Within r2SCAN+SOC, a neutral N interstitial in Au2Cu [P-62m] (27-atom cell, Au-rich) (remark: doubtful: it includes the strain energy of another functional's geometry) is found to have a formation energy of 2.91 eV. A neutral vacancy on the Al sublattice (next to 10 Al and 2 Ni) in NiAl8 [I4/mmm] (27-atom cell, Ni-rich) was studied in DFT-r2SCAN (remark: doubtful), where its formation energy equals 0.62 eV. Within DFT-HSE06, a neutral vacancy on the W sublattice in TaW2Mo5 [I4/mmm] (32-atom cell, from the pure elements) (remark: doubtful: it includes the strain energy of another functional's geometry) is found to have a formation energy of 4.73 eV. A neutral vacancy on the O sublattice (site 3 of 4) in Cu2As2O7 [C2/c] (44-atom cell, from the pure elements) was studied in optPBE-vdW (remark: not the ground state; doubtful: it includes the strain energy of another functional's geometry), where its formation energy equals 1.40 eV. Neutral antisite Zr on the Cu sublattice in Zr2CuTe4 [Fd-3m] (28-atom cell, from the pure elements) was studied in DFT-PBEsol, where its formation energy equals 0.99 eV. A neutral vacancy on the Ge sublattice (site 1 of 6) in Sn5Ge6Si5 [P3m1] (64-atom cell, from the pure elements) was studied in DFT-r2SCAN, where its formation energy equals 3.38 eV. Within DFT-HSE06, a neutral Y vacancy (15-fold site) in Y5AgZn2 [Fmmm] (32-atom cell, from the pure elements) (remark: doubtful: it includes the strain energy of another functional's geometry) is found to have a formation energy of 2.24 eV. A neutral vacancy on the Na sublattice in Na2Ga2SSe3 [C2] (48-atom cell, from the pure elements) was studied in DFT-HSE06 (remark: doubtful: it includes the strain energy of another functional's geometry), where its formation energy equals 3.60 eV. A neutral vacancy on the W sublattice (site 2 of 2) in TaW4N5 [P-6m2] (40-atom cell, from the pure elements) was studied in DFT-r2SCAN, where its formation energy equals -2.68 eV. A neutral In interstitial in BaMg4In8 [C2/m] (26-atom cell, from the pure elements) was studied in GAM (remark: doubtful: it includes the strain energy of another functional's geometry), where its formation energy equals 2.77 eV. Within DFT (LDA), a neutral Kr interstitial in GaBP2 [P-4m2] (32-atom cell, from the pure elements) (remark: doubtful: it includes the strain energy of another functional's geometry) is found to have a formation energy of 5.97 eV. Within DFT-PBEsol, a neutral H interstitial in LaIrGe [P63/mmc] (24-atom cell, from the pure elements) is found to have a formation energy of -0.40 eV. Within r2SCAN+rVV10, the neutral Mn self-interstitial in Mn2Cl2BrI [Cm] (24-atom cell, from the pure elements) is found to have a formation energy of 2.72 eV. Within optPBE-vdW, a neutral vacancy on the Ge sublattice in Au4ZnGe [Fddd] (36-atom cell, from the pure elements) (remark: doubtful: it includes the strain energy of another functional's geometry) is found to have a formation energy of -0.26 eV. A neutral Sb vacancy (site 3 of 6) in In2GaSb3 [P3m1] (36-atom cell, from the pure elements) was studied in DFT-r2SCAN (remark: doubtful), where its formation energy equals 2.76 eV. Within DFT-PBEsol, a neutral vacancy on the Mn sublattice in ZrMnPt2 [P4/mmm] (32-atom cell, from the pure elements) is found to have a formation energy of 1.08 eV. Within DFT-r2SCAN, a neutral vacancy on the Ni sublattice (next to 6 Cu and 6 Ni) in Ni3AgCu4 [Pmm2] (32-atom cell, from the pure elements) is found to have a formation energy of 1.51 eV. A neutral vacancy on the Te sublattice in SrAg2Te2 [P-3m1] (45-atom cell, from the pure elements) was studied in DFT-HSE06 (remark: doubtful: it includes the strain energy of another functional's geometry), where its formation energy equals 2.48 eV. A neutral Pd-on-Ta antisite in TaPd9Zn2 [P4/mmm] (48-atom cell, from the pure elements) was studied in DFT-PBEsol, where its formation energy equals 2.53 eV. Within PET-OMat-S (machine-learned potential), a neutral vacancy on the Ta sublattice in TaNb3C2N2 [P-6m2] (32-atom cell, from the pure elements) is found to have a formation energy of 4.33 eV. Within DFT-r2SCAN, a neutral N vacancy in LiCa2NSe [P4/mmm] (40-atom cell, from the pure elements) (remark: doubtful: it includes the strain energy of another functional's geometry) is found to have a formation energy of 3.80 eV. Within PET-OMAD-S (machine-learned potential), a neutral Ca-on-Sn antisite (13-fold site) in Ca2Au3Sn2 [C2/m] (42-atom cell, from the pure elements) is found to have a formation energy of -0.15 eV. A neutral vacancy on the Rh sublattice (site 4 of 4) in SrLa3Rh8 [R3m] (36-atom cell, from the pure elements) was studied in PET-OMAD-S (machine-learned potential), where its formation energy equals 1.54 eV. Neutral H at an interstitial site in Cd4Hg2Se5Te [P3m1] (48-atom cell, from the pure elements) was studied in DFT-r2SCAN, where its formation energy equals 1.41 eV.